* a-In₂O₃, In atom (neighbours O at 2.07, 2.07, 2.07, 2.16 and 2.19 Å; nearest metal In at 3.15 Å), quenched structure 2, no defects: LAK ΔSCF on r2SCAN geometries (remark: not checked against measurements; a learned potential made the glass) indium 3d core-level binding energy minus its mean value in the film without defects -0.32 eV
* pristine copper (111) substrate, C atom (in C6H15InN; bonded to 2 H, N and C) of reacted (3-dimethylaminopropyl)dimethylindium (split into C6H15InN (on Cu) and CH3 (on Cu)), areal coverage of 1.14 per square nanometer: r2SCAN+rVV10 (remark: other products may be lower) C-H bond distance 1.10 angstrom, C-N bond distance 1.49 angstrom, C-C bond distance 1.51 angstrom, height h above the top non-H atom of the adsorbate-free slab 3.0 angstrom
* unsupported (201) nanosheet comprising 7 cationic layers of antipolar Pbca-HfO₂, indices based on a 10.0 × 5.2 × 5.0 Å unit cell, bare surfaces: r2SCAN+rVV10 (remark: not checked against measurements) average metal–oxygen bond distance for surface O bonded to 2 cations 2.04 angstrom, mean QTAIM charge of surface O with 2 nearest-neighbour cations -1.32 e, average metal–oxygen bond distance for surface O bonded to 3 cations 2.12 angstrom, mean QTAIM charge of surface O with 3 nearest-neighbour cations -1.31 e
* D022 Pd₃Nb (I4/mmm): PBEsol + Boltzmann transport with electron-phonon scattering (remark: the same calculation in r2SCAN missed its lab check on Hall coefficients for a constant mean free path) 295 K ordinary Hall coeff. (low field, B along a, − for electrons, + for holes) 3.49 ×10⁻¹⁰ m³/C, weak-field ordinary Hall constant at 295 K for a c-axis field (positive if hole-like) 4.28 ×10⁻¹⁰ m³/C, 295 K ordinary Hall coeff. (low field, avg. over directions, − for electrons, + for holes) 3.75 ×10⁻¹⁰ m³/C, lattice-scattering-limited Hall mobility at 295 K based on averages over directions 30 cm²/Vs
* elementary step acac* → CH₃C(O)CHC(CH₂)O* + H* on the (0001) surface of ruthenium, acac: acetylacetonate: RPBE//rev-vdW-DF2 forward barrier E_a,fwd, referenced to the adsorbed reactant 0.34 eV
* Si₄O₅N₂ (amorphous), one NH3 molecule, at one cell's limiting aperture, a ring window of 8 Si, 4 N and 4 O atoms, centered 1.95 Å from the closest atom of the undeformed glass, nearest contact H–O 2.32 Å: transition-state theory on r2SCAN+rVV10 (remark: not checked against measurements; a learned potential made the glass; uncertain by an order of magnitude or more; a real film may be far more permeable) decimal logarithm of the permeability P (mol m⁻¹ s⁻¹ Pa⁻¹) of that simulation cell in the dilute-gas limit at 200 °C -22.3, decimal logarithm of the permeability P (mol m⁻¹ s⁻¹ Pa⁻¹) of that simulation cell in the dilute-gas limit at 400 °C -20.1, decimal logarithm of the permeability P (mol m⁻¹ s⁻¹ Pa⁻¹) of that simulation cell in the dilute-gas limit at 900 °C -17.7
* Cl-terminated Si(111), reaction AsH3(g) + Cl* → AsH2* + HCl(g) (exchange with a surface group; the two bonds swap partners) at a surface Si atom, simulation box cross-sectional area: 1.15 nm2: HSE06-D3(BJ)//r2SCAN+rVV10 (remark: not checked against measurements) energy of adsorption of the unreacted species (exothermic taken as negative) -0.20 eV, E(separated products) − E(separated reactants) 0.19 eV, E(adsorbed products before desorption) − E(separated reactants) -0.01 eV, energy change on desorption of the product molecule (adsorbed → gas) 0.20 eV
* HfO₂ in the orthorhombic Pbcn structure with 12.5% Ti substitution on the cation sublattice, zero stress, one Hf₂₈Ti₄O₆₄ special quasirandom structure (SQS): HSE06 on r2SCAN+rVV10 geometries (remark: not checked against measurements) offset of the highest occupied level from that of the polar Pca2_1 phase, aligned at the anions -0.37 eV, conduction band edge relative to that of the polar Pca21 phase, with levels aligned at the anions 0.08 eV
* gaseous Ta(NEt2)3, name: tris(diethylamido)tantalum: binary-encounter-Bethe (BEB) theory on Hartree-Fock orbitals with an ωB97M-V threshold (remark: not checked against measurements; Hartree-Fock's electronic state may differ from DFT's) total electron ionization cross section at 8 eV 2.29 Å², total electron ionization cross section at 10 eV 3.61 Å², total electron ionization cross section at 12 eV 5.21 Å², total electron ionization cross section at 15 eV 8.85 Å², total electron ionization cross section at 20 eV 18.0 Å², total electron ionization cross section at 30 eV 31.7 Å²
* gaseous LaBr, name: lanthanum monobromide: PBE0-D3(BJ)//ωB97X-D3(BJ) (remark: not checked against measurements; a ground state's spin is unsure) IE_ad 5.66 eV, EA_v 0.91 eV, adiabatic electron affinity E_ea 0.97 eV
* amorphous In-Ga-Zn oxide (In:Ga:Zn = 2:1:1), O atom (bonded to 3 In and 1 Zn; 3.87 Å from the defect) at an O vacancy (charge 0; the missing O was bonded to 2 In, 1 Ga and 1 Zn; nearest metals Zn at 1.4 Å, In at 2.3 Å, In at 2.4 Å, Ga at 2.4 Å and Zn at 3.5 Å): DFT (r2SCAN) (remark: such values missed their lab check; a learned potential made the glass; it may ionize in a larger cell) electric quadrupole coupling constant C_Q of the O-17 nucleus 2.31 MHz, asymmetry parameter η of the electric field gradient tensor 0.71
* [MnCl(H₂O)₅]⁺ + Cl⁻ ⇌ [MnCl₂(H₂O)₄] + H₂O in water: ωB97M-V/SMD//B3LYP-D4 with 12 explicit outer waters (remark: this method missed its lab check; the method's mean absolute error on like measurements is 1.8 log units) log K for binding at 25 °C 1.3, standard reaction Gibbs energy at 25 °C -7.6 kJ/mol
* first transition state in the aqueous cleavage of the Si-Si bond of SiH2(OH)-SiH2OH (a cluster model of silicon) by F⁻, 3 further explicit waters, etchant at 1 mol/L, associative path; at this point: Si-F forms: ωB97M-V/SMD//B3LYP-D4 WBI of the Si–Si bond to the leaving group 0.92, charge of the central Si in Knizia's intrinsic atomic orbital scheme 0.86 e, intrinsic atomic orbital (IAO) charge of the departing silicon 0.78 e, Wiberg index of the developing Si···F bond 0.18
* La-doped rutile TiO₂ with 2 La replacing Ti and 1 O vacancy per 8 formula units, single-domain (110) thin film coherent with SnO₂, at 0 K and constant strain, energetically preferred among sampled configurations, P1 structure, axes a ≤ b of the rutile parent cell: DFT (LDA) (remark: the same calculation in r2SCAN+rVV10 missed its lab check; the rutile cell is probably only metastable; the rutile cell is partly reconstructed; functionals disagree on how polar it is; for one orientation of the dopants; undoped rutile TiO2 comes out much too soft) Tr(ε_static)/3 27.1, out-of-plane static κ 15.9, static k-value in the a direction 19.7, static dielectric constant along b 19.9, c-axis static κ 41.6
* F⁺ loss from the rearranged gas-phase CuHF⁺ ion to give CuH: ωB97M-V//ωB97X-D3(BJ) (remark: not checked against measurements) reaction energy for dissociation at 0 K 13.67 eV
* H adatom on free-standing monolayer GaS: rev-vdW-DF2 (remark: the same atoms are lower as another defect; not checked against measurements) binding energy of the free neutral atom to the sheet (positive if bound) 0.65 eV
* amorphous Ga-Zn oxide (Ga:Zn = 1:1), Zn atom (bonded to 4 O; to 3 O without the defect; 3.50 Å from the defect) at an O vacancy (charge +2; the missing O was bonded to 2 Ga and 1 Zn; nearest metals Ga at 1.9 Å, Ga at 2.0 Å, Zn at 2.2 Å, Zn at 3.1 Å and Ga at 3.2 Å): DFT (r2SCAN) (remark: not checked against measurements; a learned potential made the glass; without the cell's charged background, about 0.2 eV higher per unit of positive charge; with the core hole its sign may differ) initial-state Zn 1s core-level binding energy shift relative to the Zn average in the defect-free film 0.83 eV, initial-state chemical shift of the Zn 1s XPS binding energy from the same atom's defect-free value 0.13 eV
* gaseous LaCl3(PH3), name: trichloro(phosphine)lanthanum: binary-encounter-Bethe (BEB) theory on Hartree-Fock orbitals with an ωB97M-V threshold (remark: not checked against measurements; Hartree-Fock's electronic state may differ from DFT's) k_ion (Maxwellian electrons, k_BT = 2 eV) 4.5e-16 m³/s, k_ion (Maxwellian electrons, k_BT = 3 eV) 4.1e-15 m³/s, k_ion (Maxwellian electrons, k_BT = 5 eV) 2.8e-14 m³/s, k_ion (Maxwellian electrons, k_BT = 10 eV) 1.4e-13 m³/s
* amorphous Al₂O₃ with 7.2 OH/nm², reaction O-H* + WF6 → O-WF5* + HF at a full inhibitor layer of aniline (bound by aniline + OH* → C6H6N* + H2O; 4.5 per nm²), 1.11 nm² of surface per supercell: rev-vdW-DF2//r2SCAN+rVV10 (remark: not checked against measurements; a higher saddle may lie on the way; an unconfirmed saddle; one patch of a glass that a learned potential made; the slab has a lower form) ΔE_TS (vs. separated reactants) 2.47 eV, activation barrier relative to the adsorbed state 2.73 eV, shift of the transition-state energy by the inhibitor, inhibited less uninhibited surface, each at its best site 2.94 eV
* β-Si3N4(0001) with 6.0 NH2 and 6.0 NH per nm², etch step (*N)2SnF2 + H2O(g) → (*N)SnF2(OH) + *NH (H2O breaking the Sn-N back bond; once the site has reacted with 1 HF; Sn in place of the reacting Si atom; the site also has a dative bond to *NH2), 1.50 nm² cell: r2SCAN+rVV10 ΔZPE‡ (relative to the adsorbed state) -0.07 eV, change in zero-point energy from the separated reactants to the transition state 0.02 eV, ΔZPE_ads (before reaction) 0.09 eV, zero-point vibrational energy (ZPVE) contribution to the reaction energy from isolated reactants to product 0.10 eV
* OH-terminated α-cristobalite SiO₂(101), 4.9 single SiOH/nm², reaction O-AlMe2* + N2H4 → O-AlMe(NHNH2)* + CH4 (co-reactant's ligand exchange; following O-H* + AlMe3 → O-AlMe2* + CH4; the grafted Al is bonded to one O and one OH of the surface), slab model with a 1.63 nm² lateral cell: r2SCAN+rVV10 (remark: this method missed its lab check on barriers) E_a from the adsorbed state 0.82 eV, relative energy of the transition state (zero = separated reactants) -0.29 eV, ΔE‡_rev (adsorbed products) 0.45 eV
* dissociation of adsorbed Mo(NH₃)Cl into adsorbed Mo(NH₃) and Cl on Mo/N-terminated β-Mo₂N(001): rev-vdW-DF2 (remark: this method missed its lab check) forward barrier E_a,fwd, referenced to the adsorbed reactant 0.23 eV
* the gas-phase dissociative ionization e⁻ + CH3CF3 → CF3 + CH3⁺ + 2 e⁻, parent molecule: 1,1,1-trifluoroethane: ωB97M-V//ωB97X-D3(BJ) thermodynamic threshold energy at 0 K 14.16 eV
* HF + Ge(OH)(SiH₃)₃ reaction yielding GeF(OH)(SiH₃)₂ + SiH₄ in water, 1 mol dm⁻³ in pure water, undissociated forms, no explicit solvent: r2SCAN-D4/SMD//B3LYP-D4 (remark: checked against only a few measurements; the continuum hydrates HF too weakly) free energy of reaction ΔG_r (T = 25 °C) -54.2 kJ/mol
* amorphous In-Zn oxide (In:Zn = 2:1), In atom (neighbours O at 2.16, 2.20, 2.24, 2.24 and 2.28 Å; H at 1.91 Å; nearest metal Zn at 3.28 Å; 1.91 Å from the defect) at an O vacancy holding two H (charge +1; as two H on metals; the missing O was bonded to 2 In and 2 Zn; nearest metals Zn at 2.1 Å, In at 2.3 Å, In at 2.5 Å, In at 3.0 Å and Zn at 3.3 Å): HSE06 on r2SCAN geometries (remark: a learned potential made the glass; the structure isn't a minimum in HSE06; this method's Ga and In couplings were 30 to 70% too small in two measured radicals; the isotropic part lacks core polarization; this form is never the stable one in HSE06) a_iso(¹¹⁵In) -236 MHz, ¹¹⁵In HFCC (smallest-magnitude principal component) -209 MHz, principal hyperfine parameter A_ii of ¹¹⁵In (second largest in magnitude) -248 MHz, principal value of A(¹¹⁵In) with the largest magnitude -249 MHz
* Ti5 cluster on Al(111), lowest total energy among the structures sampled, no cluster-surface reaction: DFT (PBEsol) (remark: the same calculation in r2SCAN+rVV10 missed its lab check; a larger cell may hold a lower, longer shape; rests on an intact structure that is metastable against reacting with the surface) energy gain per atom on clustering of isolated adatoms (positive if clustering is favorable) 1.14 eV, detachment energy of one atom to an isolated adatom 1.41 eV, formation energy per atom relative to the bulk metal 0.98 eV, E_b/n relative to isolated gas-phase atoms (positive = bound) 4.85 eV, dissociation energy into adsorbed 3-atom and 2-atom clusters 1.19 eV
* one Fe atom on free-standing pristine monolayer 1H-NbS2, at the transition state for passing through: rev-vdW-DF2 deformation energy of the sheet 3.21 eV
* (110)-oriented Ag surface (Fm3̄m), no reconstruction: DFT (PBEsol) (remark: not checked against measurements) E_surf 1.2 J/m² [observed: Ag (Fm-3m): mean surface energy 1.14 J/m² (crystal-vapour)]
* B-doped wurtzite AlN with B on 16.7% of cation sites, confined to alternate (0001) planes, variable-cell relaxation to zero stress, Al₄₀B₈N₄₈ supercell: hybrid DFT (HSE06) open-circuit longitudinal sound velocity along the c axis 11.56 km s⁻¹
* substitutional nitrogen impurity (N_O) in amorphous In-Ga-Zn-O of composition In:Ga:Zn = 1:4:1, oxygen site, original nearest neighbors: Ga 1.82 Å, Zn 1.96 Å, In 2.08 Å: DFT (r2SCAN) (remark: a learned potential made the glass; not checked against measurements, and a related check on crystals missed; one site in one model) (1+/1−) thermodynamic transition level above the valence band edge 0.70 eV
* the aqueous cleavage of the Si-Si bond of Si(SiH3)F2-SiH3 (a cluster model of silicon) by HF with acetic acid, 3 further explicit waters, etchant at 1 mol/L, its parts already together, associative path: LC-ωPBE-D3(BJ)/SMD//B3LYP-D4 (remark: this method missed its lab check; rough, as its top isn't a saddle; B3LYP-D4 and ωB97M-V disagree, so the saddle may be misplaced) activation free energy at 25 °C (largest rise from the reactants or any earlier minimum) 90.2 kJ/mol, base-10 logarithm of the per-bond Eyring rate in s⁻¹ at 25 °C and a pre-associated etchant concentration of 1 mol L⁻¹ -3.0
* non-crystalline InGaZnO₄ formed by cooling at 270 kelvin per picosecond, Ga atom (neighbours O at 1.85, 1.87, 1.96 and 2.06 Å; H at 1.67 Å; nearest metal Zn at 2.82 Å; 1.67 Å from the defect) at interstitial H (charge -1; as H on metal; nearest metals Ga at 1.7 Å, Ga at 1.8 Å, Ga at 2.5 Å, In at 2.8 Å and Ga at 3.2 Å): r2SCAN ΔSCF (remark: not checked against measurements; a learned potential made the glass; usually not the lowest form at this charge; includes a lasting rearrangement of the glass; without the cell's charged background, about 0.2 eV higher per unit of positive charge) gallium 2p core-level binding energy minus its mean value in the film without defects -0.60 eV